DFT results

With DFT (PBEsol), we obtain for Lu<sub>2</sub>S<sub>2</sub>Te in P-3m1, no. 164 a computed min. direct gap of 2.020 eV.
Calculations on KIrS<sub>2</sub> in P-3m1, no. 164 with DFT (PBEsol) (remark: without LO-TO splitting) yield a highest optical phonon frequency at Γ of 345 1/cm.
With r2SCAN meta-GGA, we obtain for Cu<sub>2</sub>HgSnS<sub>2</sub>Se<sub>2</sub> in C2, no. 5 a relative energy vs. Fmm2 ordering of 2.667 meV per atom.
Calculations on La<sub>2</sub>AsBi in P4/mmm, no. 123 with BLYP yield a cell volume per atom of 35.3 Å³/atom.